Computed values

Task: estimate the r2SCAN meta-GGA result for iridium diffusion via vacancies in hexagonal molybdenum monocarbide (space group P-6m2, No. 187) (substitutional on the C site, paired with a C vacancy, chemical potentials limited by the elemental phases or spontaneous vacancy formation, competing compounds neglected) (remark: this method missed its lab check; may not be converged with the cell's size; an upper bound; diffusion in real samples may be far faster).
Answer: diffusion activation energy at the equilibrium vacancy concentration under Mo-rich conditions 3.70 eV and diffusion activation energy at the equilibrium vacancy concentration under C-rich conditions 4.12 eV

Task: estimate the r2SCAN+rVV10 result for Li-doped polar orthorhombic HfO2 (Pca2₁) with Li on 6.25% of cation sites and charge-compensating vacancies on 4.69% of O sites (unstressed, one Hf30Li2O61 special quasi-random structure, single-domain, long axis labelled 1, positive 3 along the polarization relative to the fluorite parent phase) (remark: not checked against measurements).
Answer: piezoelectric tensor component e33 -0.46 C/m2, piezoelectric tensor component e31 0.59 C/m2, piezoelectric tensor component e32 -1.18 C/m2, piezoelectric tensor component e15 0.34 C/m2 and piezoelectric tensor component e24 0.87 C/m2

Task: estimate the detailed balance with unit sticking on rev-vdW-DF2 result for AlH2(CH3) on η2-CuAl(001) with mixed Al/Cu termination (cell axes ordered b < c < a) (remark: this method missed its lab check on binding energies).
Answer: log10(kd/s⁻¹) for desorption at 200 °C -5.3, log10(kd/s⁻¹) for desorption at 300 °C -1.4 and log10(kd/s⁻¹) for desorption at 400 °C 1.4

Task: estimate the r2SCAN+rVV10 result for the band of the Si-O stretch of O bonded to Hf and Si (mixed with the antisymmetric Hf-O stretch of O bonded to Hf and Si; the lower in wavenumber of 2 such; one mode per cell) at the reacting site after the step Hf-O-H* + SiMe3(NMe2) → Hf-O-SiMe3* + HNMe2 (earlier: HfCl4 binds at O-H and loses Cl as HCl, then H2O replaces the grafted group's Cl with OH, releasing HCl (three times)) on OH-terminated α-cristobalite SiO2(101) with 4.9 single Si-OH groups per nm² (1.6 nm² surface cell) (remark: the product may have lower forms).
Answer: mean length of the bonds involved in the stretch 1.653 angstrom, longitudinal Cartesian force constant between the bonded atoms 21.1 eV/Å² and assigned motion's contribution to the vibrational band 63 %

Q: What does HISS give for Ga on Hf's site near the interface of amorphous HfO2 on amorphous In3GaZn2O8 (5.8 Å into the amorphous HfO2 from interface 1, at a site bonded to 6 O) (remark: one site in one model; a metastable level in HSE06; involves a charge at which the stack's own anions bond to each other; the same calculation in HSE06 missed its lab check)?
A: The (+1/0) charge transition level above the VBM of amorphous In3GaZn2O8 is 1.99 eV.

Q: What does LAK on r2SCAN geometries give for an In atom (bonded to 5 O at 2.07 to 2.33 Å) in amorphous In-Ga-Zn oxide (In:Ga:Zn = 4:1:1) (defect-free, quenched sample 7) (remark: such values missed their lab check, which had only other elements; a learned potential made the glass)?
A: The nuclear quadrupole interaction constant C_Q(¹¹⁵In) is 79 MHz.

Q: What does r2SCAN+rVV10 give for a single Mn adatom on W(110) under 1.5% of biaxial compression (remark: not checked against measurements)?
A: The lowest-barrier direction's hop activation energy is 0.340 eV.

Task: estimate the HSE06 on r2SCAN geometries result for a Zn atom (bonded to 4 O; to 5 O without the defect; 3.09 Å from the defect) at an O vacancy (charge +2; the missing O was bonded to 1 In and 3 Zn; nearest metals Zn at 2.0 Å, Zn at 2.0 Å, In at 2.4 Å, Zn at 2.5 Å and Zn at 2.9 Å) in amorphous In-Ga-Zn-O (In:Ga:Zn = 1:3:6) (remark: such values missed their lab check; a learned potential made the glass).
Answer: electric quadrupole interaction constant C_Q(⁶⁷Zn) 30.6 MHz

Task: estimate the r2SCAN molecular dynamics result for the recoil ejection of OH from the surface of rearranged form of hydroxylated hexagonal La2O3(0001), with OH (1.20 nm² cell, 0 K, one simulation of a 6.239 eV kick along the outward normal to the whole OH unit, which is anchored by 2 O-La bonds and whose O sits 0.76 Å below the top atom).
Answer: local moment μ(OH) (within atomic spheres, t = 54.62 fs) 0.00 μB and local moment μ(OH) (within atomic spheres, t = 65.12 fs) 0.00 μB

Q: What does a mean-field microkinetic model on RPBE//rev-vdW-DF2 (worse than guessing on published processes) give for thermal ALD of Ru on Ru(10-11) from Ru(EtCp)(dmpd), then H2 (doses: 10 Pa for 2 s then 100 Pa for 10 s, with 5 s purges, dmpd: 2,4-dimethylpentadienyl) (remark: this model missed its lab check; the model has no sink for the precursor's carbon, so any that stays limits growth; no growth of Ru; that may be false, as this functional puts deposition too far uphill)?
A: The net Ru deposition per ALD cycle at 100 °C is 0.00 atoms/nm², the net Ru deposition per ALD cycle at 200 °C is 0.00 atoms/nm², the net Ru deposition per ALD cycle at 300 °C is 0.00 atoms/nm² and the net Ru deposition per ALD cycle at 400 °C is 0.00 atoms/nm².

Task: estimate the r2SCAN ΔSCF on r2SCAN+rVV10 geometries result for a surface N atom (bonded to 3 Al, and to Al of the adsorbate; level with the adsorbate-free surface's top heavy atom) beside reacted AlMe2(OiPr) (split into C4H10AlO (on Al and N) and CH3 (on Al)) on bare (10-10) face of AlN (areal coverage of 0.59 per square nanometer) (remark: its lab check passed, but had no case like this; other products may be lower).
Answer: BE(N 1s) relative to E_vac of the surface prior to adsorption (single-line experimental calibration) 401.07 eV, ΔEB(N 1s) relative to the substrate line -0.04 eV, initial-state part of BE(N 1s) − BE(substrate N 1s) -0.16 eV and N 1s XPS shift due to final-state effects, measured from the substrate's own peak 0.12 eV

Q: What does HSE06 hybrid DFT give for a native oxygen interstitial next to tantalum incorporated on the zirconium sublattice in monoclinic zirconium oxide (space group P21/c, No. 14) (charge 0, spin 1/2, about C1 symmetry, nucleus: O with 3 Zr at 2.06 to 2.12 Å, 4.4 Å from the atom with the most spin) (remark: this charge is never the stable one)?
A: The ¹⁷O HFC principal value Aii (lowest in magnitude) is -2.32 MHz, the intermediate-magnitude principal value of the ¹⁷O hyperfine tensor is -2.45 MHz, the oxygen-17 hyperfine interaction tensor eigenvalue farthest from zero is -11.3 MHz and the core spin-polarisation contribution to A_iso(¹⁷O) is 2.33 MHz.

Q: What does DFT (PBEsol) give for Mg substituting for Sc at the Σ11 (113)[1-10] symmetric tilt grain boundary in L12 Al3Sc (one solute atom per 1.11 nm²) (remark: not checked against measurements)?
A: The ΔW_sep per solute atom (Rice-Wang), solute at the most stable site of either fracture surface, negative for embrittlement is -0.63 eV.

Task: estimate the RPBE//rev-vdW-DF2 result for RhO* → Rh* + O* on Rh(100) (remark: this method puts whole depositions too far uphill).
Answer: ΔE of reaction with adsorbates at infinite separation -0.13 eV

Q: What does r2SCAN+rVV10 give for planar-constrained hexagonal h-GaN with 16.7% of the cations replaced by Ca and 16.7% by Si (εxx = εyy = 0% referred to the wurtzite phase's (0001) plane, one SQS realization, Ga32Ca8Si8N48)?
A: The average Bader charge per Ga atom is 1.65 e, the average Bader charge per Ca atom is 1.43 e, the average Bader charge per Si atom is 3.10 e and the average Bader charge per N atom is -1.85 e.

Q: What does r2SCAN+rVV10 give for the band of the O-H stretch of hydrogen-bonded OH bonded to two Hf (3 modes per cell) at the reacting site before the step O-H* + TaCl5 → O-TaCl4* + HCl on hydroxylated (-111)-oriented monoclinic HfO2 surface with 2.3 × 10¹⁴ terminal and 2.3 × 10¹⁴ bridging OH per cm² (1.3 nm² surface cell) (remark: such values missed their lab check in r2SCAN+rVV10)?
A: The harmonic band position averaged over modes with intensities as weights is 3109 cm⁻¹ and the harmonic wavenumber after deuteration (H → D) is 2268 cm⁻¹.

Q: What does harmonic transition-state theory on rev-vdW-DF2 give for the NiAl(100) surface reaction AlH(N(CH3)3) → AlH + N(CH3)3 (Al termination, all species adsorbed) (remark: this method missed its lab check on barriers; only an estimate, as no saddle converged)?
A: The log10(kf/s⁻¹) at 200 °C is 4.7, the log10(kf/s⁻¹) at 300 °C is 6.2, the log10(kf/s⁻¹) at 400 °C is 7.3 and the 300 °C reverse rate constant per site at unit coverages, log10(k/s⁻¹) is 5.6.

Q: What does DFT (PBEsol) give for the band of the symmetric N-H stretch of weakly hydrogen-bonded NH2 bonded to Si (one mode per cell) at the reacting site after the step N-H* + SiMe3(NMe2) → N-SiMe3* + HNMe2 on amorphous Si3N4 at surface coverages of 4.3 nm⁻² for NH2 and 4.3 nm⁻² for NH (1.2 nm² surface cell) (remark: not checked against measurements; one small patch, and a learned potential made the glass; the product may have lower forms; rough, from few k-points)?
A: The IR band intensity per simulation cell (sum over both field directions parallel to the surface) is 55 km/mol.

Q: What does HSE06 hybrid DFT give for Tc on Ga's site in β-Ga2O3 (space group C2/m) (charge +2, spin 1, on the Ga site with 6 O at a mean 2.00 Å, about C1 symmetry, nucleus: Tc with 6 O at 1.84 to 2.05 Å, part of the defect and with the most spin) (remark: transition-metal guests' couplings missed their lab check; the orbital term is left out, and may be large)?
A: The A_iso(⁹⁹Tc) is -329 MHz and the ⁹⁹Tc dipolar hyperfine constant b (A∥ = a + 2b) is 65.3 MHz.

Q: What does rev-vdW-DF2 give for Hf(HCl)Cp(NH) adsorbed on Hf/N-terminated HfN(100) (remark: this method missed its lab check; some starts fell apart, so it may be short-lived)?
A: The formation energy w.r.t. Hf(s) + CH4(g) + HCl(g) + NH3(g) + H2(g) is 3.39 eV.

Q: What does PBEsol on HSE06 geometries give for Si on Hf's site next to interstitial H in HfSiO4 (space group I41/amd) (charge 0, spin 1/2, about C1 symmetry, nucleus: Si with 3 O at 1.68 to 1.74 Å, part of the defect and with the most spin) (remark: this charge is never the stable one)?
A: The Voronoi spin population of the atom is 0.523 electrons.

Task: estimate the ωB97M-V/SMD//B3LYP-D4 result for the aqueous cleavage of the Si-H bond of SiH3-H by NH2O⁻ (3 further explicit waters, etchant at 1 mol/L, associative path) (remark: this method missed its lab check).
Answer: Gibbs free energy of activation ΔG‡ at 25 °C for the greatest climb from the reactants or any previously reached minimum 68.2 kJ mol⁻¹, log10 of the pseudo-first-order Eyring rate constant per bond in s⁻¹ at 25 °C and 1 mol/L etchant 0.9 and common logarithm of the per-bond second-order rate constant k2 in L mol⁻¹ s⁻¹ (Eyring theory, 25 °C, infinite dilution) 0.9

Q: What does HSE06 hybrid DFT give for a germanium dangling bond back-bonded to three germanium atoms near the interface of SiO2 with Ge(001) (0.7 Å into the Ge from interface 1, total charge 0, reaction: Ge• + HCl → Ge-Cl + H) (remark: one path at one site in one model; the released atom ends up bonded, not free; an end point may not be fully relaxed; not checked against measurements)?
A: The final-state energy relative to the isolated neutral dangling bond and gas-phase HCl is 0.67 eV.

Q: What does ωB97M-V//ωB97X-D3(BJ) give for the gas-phase dissociation SiBr(NMe2)3⁺ → SiBr(NMe2)2 + NMe2⁺ (rearranged) (remark: not checked against measurements)?
A: The 0 K dissociation energy is 2.33 eV.

Q: What does RPBE ΔSCF on r2SCAN+rVV10 geometries give for an I atom (in I2Ti; bonded to Ti, and to Ni of the surface; one of 2 alike) of reacted TiI4 (split into I2Ti (on Ni and Si), I (on Si) and I (on Ni)) on bare Pnma-NiSi(010) (shortest cell edge along b) (areal coverage of 0.89 per square nanometer) (remark: its lab check passed, but had no case like this; the thin slab distorts; the surface is metastable, as it has a lower form; other products may be lower)?
A: The I 3d5/2 core-level binding energy relative to EF (calibrated against one experimental peak) is 619.24 eV.

Q: What does ωB97X-D3(BJ) give for the gas-phase ligand exchange Si(CH3)3(N(CH3)2) + HBr → SiBr(CH3)3 + HN(CH3)2?
A: The R_Si–N (reacting bond in reactant 1) is 1.74 angstrom, the MBO of the reacting Si–N bond in reactant 1 is 1.07, the Hirshfeld stockholder charge of the first reactant's silicon atom is 0.41 e, the bond distance d(H–Br) (reactant 2, reacting bond) is 1.42 angstrom and the H–Br Mayer bond order in the second reactant (reacting bond) is 0.99.

Task: estimate the DD-PBE0 on HSE06 geometries result for Y on Zr's site in HfZrO4 (space group Pc) (polar orthorhombic phase, Hf and Zr in alternate (001) planes, charge 0, spin 1/2, about C1 symmetry, nucleus: Zr with 7 O at 1.98 to 2.27 Å, 3.12 Å from the atom with the most spin) (remark: a lower, rearranged state exists; the isotropic part lacks core polarization).
Answer: ⁹¹Zr anisotropic hyperfine coupling constant b (A∥ = a + 2b) -0.30 MHz

Task: estimate the HISS result for a gold interstitial defect in ZB gallium monoarsenide (M_tot = 1 μ_B at q = 0, M_tot = 0 μ_B at q = -1, metastable state at q = -1) (remark: one charge is never the lowest (negative U); such values missed their lab check).
Answer: vertical optical transition energy for electron ionization at q = -1 0.78 eV, vertical PL energy, valence band hole captured by the defect at q = -1 0.94 eV and vertical excitation energy from the VBM to the defect level, initial charge state 0 1.72 eV

Task: estimate the DD-RSH-CAM result for barium incorporated on the molybdenum sublattice in rhombohedral molybdenum(IV) sulfide (remark: a charge may not be stable; a further charge may be stable).
Answer: lower end of the stable charge-state range -2 e

Q: What does transition-state theory on r2SCAN+rVV10 give for one Kr atom in amorphous Al3O3N (at one cell's bottleneck, centred 1.16 Å from the nearest atom of the undisturbed glass, closest contact Kr to Al 2.45 Å) (remark: not checked against measurements; a learned potential made the glass; bonds of the glass change; the gas only turns or shifts at the saddle; a lower path may be missing; uncertain by an order of magnitude or more; a real film may be far more permeable)?
A: The log10 permeability coefficient (mol m⁻¹ s⁻¹ Pa⁻¹) for that cell at 25 °C, dilute gas is -124.7, the log10 permeability coefficient (mol m⁻¹ s⁻¹ Pa⁻¹) for that cell at 200 °C, dilute gas is -83.9 and the log10 permeability coefficient (mol m⁻¹ s⁻¹ Pa⁻¹) for that cell at 400 °C, dilute gas is -63.3.

Task: estimate the rev-vdW-DF2 result for the band of the Si-O stretch of OH bonded to Si (the higher in wavenumber of 2 such; one mode per cell) at the reacting site before the step O-H* + HfCl4 → O-HfCl3* + HCl on Si(111), with one OH on each top Si atom (1.2 nm² cell) (remark: an idealized termination).
Answer: mean length of the bonds involved in the stretch 1.688 angstrom

Task: estimate the HISS result for an O vacancy filled by one H in amorphous In-Sn-Zn oxide, In:Sn:Zn atomic ratio 3:1:2 (site average) (remark: a learned potential made the glass; not checked against measurements).
Answer: reaction energy (eV/H) for vacancy filling from gaseous H2, empty q = 0, filled q = +1, Fermi level pinned at the CBM, negative = favorable -0.53 eV